Relaxed structures from a DFT study of TaCl5 adsorbed on bare bixbyite In2O3(111)

They can include metastable forms and reference structures, such as a clean host or a free molecule. Learned potentials proposed many of the starting structures, and made any amorphous part.

A slab (Cl5In48O72Ta), relaxed in r2SCAN+rVV10 with the first 40 atoms held:
126
Lattice="14.3236 0 0 -7.1618 12.4046 0 0 0 29" pbc="T T F"
O -0.072 6.263 5
O 1.769 9.211 5
O -1.705 9.331 5
O 3.417 6.011 5.369
O -3.668 6.436 5.37
O 0.243 12.359 5.369
O 10.505 0.03 5.508
O 8.788 2.981 5.468
O 1.933 3.287 5.507
O 5.347 3.3 5.468
O 7.343 6.12 5.468
O 9.039 9.083 5.508
In -0.003 8.268 5.784
In 6.966 1.944 5.857
In 9.152 5.06 5.857
In 5.36 5.396 5.857
In -1.804 5.543 5.966
In 3.259 8.071 5.965
In -1.462 11.191 5.966
In 10.611 2.016 6.104
In 3.6 2.203 6.105
In 1.517 5.307 6.093
In 7.268 8.181 6.105
In -3.327 8.433 6.094
In 1.802 11.065 6.093
In 0.326 2.225 6.333
In -5.4 11.005 6.333
In 5.066 11.575 6.333
O 1.904 0.682 6.372
O 12.775 1.308 6.37
O 6.798 10.41 6.373
O 5.116 0.781 6.595
O 11.085 4.04 6.595
O 5.277 7.579 6.595
O -0.346 4.232 6.854
O 3.665 9.989 6.854
O -3.326 10.585 6.854
O 1.596 7.308 7.069
O -1.633 7.364 7.07
O 0.03 10.133 7.069
O 7.209 2.206 7.948
O 5.451 5.048 7.95
O 8.81 5.161 7.951
O 10.525 1.809 8.239
O 3.466 2.388 8.228
O 7.497 8.204 8.232
O 1.92 4.873 8.373
O -3.913 8.292 8.364
O 1.98 11.643 8.362
O 0.288 1.972 8.478
O -5.6 11.133 8.475
O 5.291 11.679 8.468
In 5.605 7.112 8.742
In 2.048 0.827 8.802
In 5.345 1.291 8.755
In 10.533 3.978 8.759
In 6.854 10.216 8.815
In 12.57 1.332 8.895
In -0.007 4.13 8.98
In 7.155 4.141 8.959
In -3.574 10.332 8.967
In 3.582 10.346 8.973
In 1.735 6.933 9.131
In -2.048 7.438 9.119
In 0.309 10.454 9.124
In 8.697 1.15 9.161
In 3.784 4.285 9.18
In 8.978 6.972 9.186
O -0.312 6.277 9.485
O 1.909 9.019 9.521
O 5.195 9.02 9.548
O -1.574 9.527 9.471
O -1.933 3.36 9.616
O -3.262 12.376 9.568
O 6.807 0.061 9.698
O 10.859 5.868 9.711
O 3.799 6.451 9.696
O 5.503 3.123 9.977
O 8.849 3.242 9.961
O 7.1 6.074 9.978
O 1.642 0.928 10.85
O 7.072 10.572 10.901
O 12.672 0.861 10.984
O 0.333 4.04 11.102
O -3.841 10.094 11.084
O 3.632 10.713 11.096
O 8.995 0.716 11.262
O 3.226 4.227 11.338
O 9.215 7.492 11.335
O 0.351 10.279 11.512
In -0.324 6.053 11.627
O 1.535 6.993 11.587
O -1.913 7.587 11.571
In -1.764 9.664 11.607
In 2.108 9.184 11.686
In 7.062 0.077 11.849
In 10.722 6.064 11.844
In 3.676 6.243 11.826
In 5.367 9.515 11.767
In -3.816 12.251 11.833
In -1.539 2.961 11.881
In 1.805 2.744 11.975
In 8.63 9.486 11.962
In 0.054 0.036 12.087
In 10.91 0.214 12.059
In 8.903 2.901 12.059
In 5.162 3.215 12.081
In 7.348 6.314 12.08
O -1.933 4.989 12.449
O 3.821 8.225 12.36
O -1.88 11.584 12.43
O 6.955 2.149 12.465
O 10.848 2.31 12.467
O 8.961 4.985 12.473
O 5.517 5.295 12.456
O 6.936 8.314 12.528
O 3.66 1.837 12.565
O 0.077 1.998 12.925
O -5.463 11.357 12.906
O 5.472 11.368 13.199
Cl 2.55 11.317 13.969
Cl 12.031 1.238 15.068
Cl 4.993 8.996 15.072
Ta 5.142 11.318 15.099
Cl 7.265 11.386 15.864
Cl 3.905 11.299 17.076

A slab (Cl5In48O72Ta), relaxed in r2SCAN+rVV10 with the first 40 atoms held:
126
Lattice="14.3236 0 0 -7.1618 12.4046 0 0 0 29" pbc="T T F"
O -0.072 6.263 5
O 1.769 9.211 5
O -1.705 9.331 5
O 3.417 6.011 5.369
O -3.668 6.436 5.37
O 0.243 12.359 5.369
O 10.505 0.03 5.508
O 8.788 2.981 5.468
O 1.933 3.287 5.507
O 5.347 3.3 5.468
O 7.343 6.12 5.468
O 9.039 9.083 5.508
In -0.003 8.268 5.784
In 6.966 1.944 5.857
In 9.152 5.06 5.857
In 5.36 5.396 5.857
In -1.804 5.543 5.966
In 3.259 8.071 5.965
In -1.462 11.191 5.966
In 10.611 2.016 6.104
In 3.6 2.203 6.105
In 1.517 5.307 6.093
In 7.268 8.181 6.105
In -3.327 8.433 6.094
In 1.802 11.065 6.093
In 0.326 2.225 6.333
In -5.4 11.005 6.333
In 5.066 11.575 6.333
O 1.904 0.682 6.372
O 12.775 1.308 6.37
O 6.798 10.41 6.373
O 5.116 0.781 6.595
O 11.085 4.04 6.595
O 5.277 7.579 6.595
O -0.346 4.232 6.854
O 3.665 9.989 6.854
O -3.326 10.585 6.854
O 1.596 7.308 7.069
O -1.633 7.364 7.07
O 0.03 10.133 7.069
O 7.209 2.202 7.944
O 5.453 5.044 7.944
O 8.812 5.156 7.952
O 10.525 1.806 8.247
O 3.465 2.386 8.226
O 7.496 8.205 8.233
O 1.925 4.878 8.367
O -3.916 8.287 8.363
O 1.972 11.648 8.366
O 0.3 1.974 8.477
O -5.601 11.136 8.475
O 5.287 11.683 8.466
In 5.605 7.11 8.736
In 2.052 0.827 8.805
In 5.346 1.29 8.752
In 10.532 3.969 8.764
In 6.852 10.221 8.8
In 12.581 1.335 8.88
In 7.149 4.137 8.948
In 0.007 4.142 8.973
In -3.578 10.33 8.965
In 3.567 10.354 8.981
In 1.746 6.945 9.134
In -2.048 7.436 9.12
In 0.309 10.445 9.136
In 8.694 1.146 9.179
In 3.785 4.28 9.172
In 8.979 6.966 9.185
O -0.301 6.285 9.489
O 1.92 9.018 9.545
O 5.19 9.03 9.521
O -1.59 9.53 9.455
O -1.91 3.365 9.587
O -3.261 12.376 9.572
O 6.812 0.075 9.702
O 10.862 5.856 9.711
O 3.805 6.439 9.683
O 5.5 3.119 9.975
O 8.828 3.228 9.952
O 7.097 6.071 9.974
O 1.642 0.925 10.857
O 7.071 10.574 10.895
O 12.711 0.848 10.973
O 0.348 4.047 11.102
O -3.854 10.103 11.086
O 3.611 10.744 11.105
O 8.986 0.696 11.328
O 3.225 4.213 11.333
O 9.222 7.486 11.328
O -1.92 7.595 11.549
O 0.324 10.286 11.456
In -0.312 6.081 11.633
O 1.548 6.997 11.604
In -1.769 9.668 11.596
In 2.109 9.182 11.746
In 5.368 9.496 11.707
In 7.037 0.065 11.848
In -1.505 3.003 11.832
In 10.728 6.056 11.843
In 3.688 6.221 11.815
In -3.826 12.247 11.842
In 10.94 0.266 12.019
In 1.8 2.738 11.987
In 8.875 2.918 12.047
In 8.629 9.477 11.958
In 0.058 0.03 12.082
In 5.154 3.204 12.079
In 7.345 6.312 12.075
O 10.863 2.416 12.245
O 3.883 8.183 12.296
O -1.9 11.579 12.447
O 6.943 2.142 12.467
O -1.907 5.018 12.461
O 8.956 4.992 12.48
O 5.527 5.273 12.458
O 6.943 8.312 12.518
O 3.647 1.832 12.582
O 0.051 1.989 12.93
O -5.488 11.35 12.92
O 5.31 11.238 13.204
Cl 2.336 10.28 14.089
Cl 10.813 0.756 14.641
Ta 4.78 11.011 15.022
Cl 5.232 8.78 15.173
Cl 6.72 11.854 15.842
Cl 3.655 11.071 17.072

A slab (Cl5In48O72Ta), relaxed in r2SCAN+rVV10 with the first 40 atoms held:
126
Lattice="14.3236 0 0 -7.1618 12.4046 0 0 0 29" pbc="T T F"
O -0.072 6.263 5
O 1.769 9.211 5
O -1.705 9.331 5
O 3.417 6.011 5.369
O -3.668 6.436 5.37
O 0.243 12.359 5.369
O 10.505 0.03 5.508
O 8.788 2.981 5.468
O 1.933 3.287 5.507
O 5.347 3.3 5.468
O 7.343 6.12 5.468
O 9.039 9.083 5.508
In -0.003 8.268 5.784
In 6.966 1.944 5.857
In 9.152 5.06 5.857
In 5.36 5.396 5.857
In -1.804 5.543 5.966
In 3.259 8.071 5.965
In -1.462 11.191 5.966
In 10.611 2.016 6.104
In 3.6 2.203 6.105
In 1.517 5.307 6.093
In 7.268 8.181 6.105
In -3.327 8.433 6.094
In 1.802 11.065 6.093
In 0.326 2.225 6.333
In -5.4 11.005 6.333
In 5.066 11.575 6.333
O 1.904 0.682 6.372
O 12.775 1.308 6.37
O 6.798 10.41 6.373
O 5.116 0.781 6.595
O 11.085 4.04 6.595
O 5.277 7.579 6.595
O -0.346 4.232 6.854
O 3.665 9.989 6.854
O -3.326 10.585 6.854
O 1.596 7.308 7.069
O -1.633 7.364 7.07
O 0.03 10.133 7.069
O 5.454 5.031 7.942
O 7.213 2.193 7.958
O 8.813 5.148 7.959
O 10.529 1.825 8.238
O 3.47 2.378 8.231
O 7.486 8.207 8.223
O 1.917 4.859 8.388
O -3.906 8.28 8.359
O 1.979 11.659 8.361
O 0.307 2.014 8.48
O -5.595 11.138 8.472
O 5.287 11.68 8.461
In 5.603 7.124 8.742
In 2.046 0.826 8.826
In 5.348 1.282 8.757
In 12.585 1.361 8.809
In 10.521 3.992 8.771
In 6.851 10.214 8.833
In 7.149 4.128 8.969
In -0.016 4.164 8.993
In -3.58 10.322 8.982
In 3.583 10.344 8.967
In 1.754 6.922 9.118
In -2.047 7.425 9.125
In 0.303 10.46 9.116
In 8.717 1.144 9.194
In 3.791 4.275 9.182
In 8.956 6.974 9.161
O -0.307 6.271 9.494
O 1.886 9.026 9.452
O -1.568 9.533 9.486
O -1.936 3.408 9.615
O 5.181 9.031 9.578
O -3.253 12.368 9.582
O 6.836 0.069 9.724
O 3.83 6.436 9.685
O 10.838 5.864 9.777
O 5.5 3.11 9.99
O 8.855 3.201 9.974
O 7.073 6.058 9.965
O 1.635 0.93 10.871
O 12.723 0.933 10.851
O 7.129 10.537 10.883
O -3.823 10.069 11.111
O 3.498 10.697 11.084
O 0.211 4.12 11.215
O 9.101 7.553 11.24
O 3.185 4.227 11.335
O 9.045 0.7 11.379
O 1.639 6.988 11.4
O -1.899 7.524 11.46
In 2.11 9.115 11.597
In -1.762 9.643 11.628
O 0.356 10.244 11.58
In -0.254 6.146 11.672
In -1.513 2.907 11.813
In 3.709 6.265 11.816
In 7.054 0.084 11.855
In 10.618 6.235 11.879
In 5.355 9.612 11.865
In -3.826 12.242 11.851
In 11.057 0.198 11.975
In 1.794 2.741 11.997
In 8.619 9.487 12.008
In 8.946 2.901 12.077
In 5.157 3.206 12.09
In 7.307 6.35 12.064
In 7.167 12.384 12.136
O 8.93 4.998 12.387
O 3.821 8.249 12.442
O -1.876 11.583 12.436
O 6.973 2.156 12.473
O 10.923 2.3 12.519
O 5.503 5.285 12.458
O 3.658 1.838 12.587
O 6.901 8.326 12.612
O 0.067 1.975 12.909
O -2.089 5.004 12.867
O -5.453 11.357 12.936
O 5.386 11.479 12.944
Cl -0.016 6.68 14.154
Cl -3.512 7.334 14.199
Ta -2.08 5.261 14.774
Cl -0.702 3.554 15.315
Cl 10.316 4.16 15.277
Cl -1.858 6.384 16.792

A slab (Cl5In48O72Ta), relaxed in r2SCAN+rVV10 with the first 40 atoms held:
126
Lattice="14.3236 0 0 -7.1618 12.4046 0 0 0 29" pbc="T T F"
O -0.072 6.263 5
O 1.769 9.211 5
O -1.705 9.331 5
O 3.417 6.011 5.369
O -3.668 6.436 5.37
O 0.243 12.359 5.369
O 10.505 0.03 5.508
O 8.788 2.981 5.468
O 1.933 3.287 5.507
O 5.347 3.3 5.468
O 7.343 6.12 5.468
O 9.039 9.083 5.508
In -0.003 8.268 5.784
In 6.966 1.944 5.857
In 9.152 5.06 5.857
In 5.36 5.396 5.857
In -1.804 5.543 5.966
In 3.259 8.071 5.965
In -1.462 11.191 5.966
In 10.611 2.016 6.104
In 3.6 2.203 6.105
In 1.517 5.307 6.093
In 7.268 8.181 6.105
In -3.327 8.433 6.094
In 1.802 11.065 6.093
In 0.326 2.225 6.333
In -5.4 11.005 6.333
In 5.066 11.575 6.333
O 1.904 0.682 6.372
O 12.775 1.308 6.37
O 6.798 10.41 6.373
O 5.116 0.781 6.595
O 11.085 4.04 6.595
O 5.277 7.579 6.595
O -0.346 4.232 6.854
O 3.665 9.989 6.854
O -3.326 10.585 6.854
O 1.596 7.308 7.069
O -1.633 7.364 7.07
O 0.03 10.133 7.069
O 7.215 2.196 7.945
O 5.423 5.046 7.94
O 8.777 5.126 7.924
O 10.521 1.813 8.214
O 3.459 2.364 8.242
O 7.475 8.217 8.232
O -3.923 8.304 8.341
O 1.935 4.864 8.356
O 1.979 11.642 8.361
O 0.318 1.975 8.485
O -5.589 11.131 8.487
O 5.328 11.664 8.49
In 2.046 0.818 8.794
In 5.375 1.294 8.757
In 12.563 1.37 8.779
In 10.532 3.996 8.758
In 5.592 7.134 8.758
In 6.898 10.212 8.917
In -0.002 4.148 8.964
In 7.138 4.124 8.961
In -3.593 10.304 8.988
In 3.586 10.348 8.992
In 1.737 6.921 9.116
In 8.962 6.922 9.081
In -2.067 7.422 9.126
In 0.287 10.47 9.136
In 8.718 1.154 9.162
In 3.785 4.292 9.182
O -0.295 6.268 9.45
O 1.907 9.003 9.472
O -1.631 9.575 9.517
O -3.247 12.361 9.545
O -1.922 3.391 9.56
O 10.846 5.86 9.694
O 3.797 6.485 9.71
O 5.243 9.071 9.657
O 6.838 0.096 9.766
O 8.871 3.233 9.947
O 7.032 6.03 9.947
O 5.482 3.123 9.956
O 12.631 0.975 10.83
O 1.618 0.777 10.916
O 0.321 4.025 11.087
O 9.121 7.428 11.087
O 7.348 10.544 11.059
O 3.495 10.678 11.13
O 9.157 0.745 11.244
O 3.201 4.256 11.33
O -3.873 10.213 11.26
O -1.944 7.549 11.387
O 0.339 10.27 11.429
In -0.357 6.053 11.593
O 1.513 6.973 11.56
In 2.062 9.105 11.626
In -1.735 9.609 11.686
In -3.715 12.325 11.686
In -1.573 3.014 11.834
In 3.68 6.26 11.845
In 7.287 0.093 11.925
In 1.785 2.74 11.937
In 10.682 6.188 11.918
In 5.348 9.572 11.898
In 14.174 0.077 11.961
In 11.027 0.196 12.031
In 7.332 6.263 12.042
In 9.005 2.92 12.058
In 5.215 3.23 12.066
In 8.714 9.199 12.052
O 7.032 2.214 12.333
O 3.664 1.864 12.392
O -1.961 5.013 12.419
O 8.968 4.987 12.429
O 5.498 5.289 12.473
O 3.778 8.236 12.457
O 6.868 8.247 12.528
O -1.779 11.742 12.491
O 10.919 2.265 12.619
O 0.055 1.97 12.874
O 5.428 11.464 12.919
Cl -4.416 7.95 13.89
O -3.888 11.63 13.933
Cl -1.403 9.316 14.16
Cl 0.623 11.977 14.339
Ta -2.207 11.713 14.493
Cl 5.152 1.535 15.058
Cl -2.329 10.986 16.675
